Calculated properties

Calculations on ordered Ta0.5Nb0.5N (space group P-6m2) (ε_[11-20] = +3%, uniaxial) with DFT-PBEsol yield a unit-cell edge length c of 11.41 angstrom, a ρ_calc of 11.58 g/cm3, an avg. NN distance rNN of 2.203 angstrom, a shortest bond length from Ta to its first coordination sphere of 2.199 angstrom, a distance from Ta to its farthest first-shell neighbor of 2.238 angstrom and an average lateral strain of -0.655 %.
With DFT-PBEsol, we obtain for PdInSn2 (space group P-3m1) (biaxially strained by -1.2% in the (10-10) plane) a unit-cell edge length c of 5.357 angstrom, a ρ_calc of 8.165 g/cm3, an avg. NN distance rNN of 2.728 angstrom, a shortest bond length from Pd to its first coordination sphere of 2.679 angstrom, a distance from Pd to its farthest first-shell neighbor of 2.793 angstrom and a strain along the (10-10) plane normal of 1.630 %.